Simulation summary

[HSE06] monoclinic ZrO2 [P2_1/c, no. 14], Cu replacing Zr (Cu_Zr), charge +1, spin 1, about C1 symmetry, nucleus: Zr with 7 O at 2.07 to 2.19 Å, 4.46 Å from the atom with the most spin (remark: not checked against measurements; a lower, rearranged state exists): ⁹¹Zr quadrupole coupling constant CQ = -43.9 MHz, ηQ = 0.18